TaZrC in C2/m
functional: SG4
remark: doubtful: it includes the strain energy of another functional's geometry
enthalpy of formation: -0.62 eV/atom

IrMg$_{2}$Si$_{2}$ in P4/mbm
functional: r2SCAN+SOC
enthalpy of formation: -0.50 eV/atom

ZnHgMg$_{2}$Se$_{3}$S in Cm
functional: HSE06
enthalpy of formation: -1.01 eV/atom

NiYP$_{2}$ in I$\bar{4}$m2
functional: PBEsol
enthalpy of formation: -1.14 eV/atom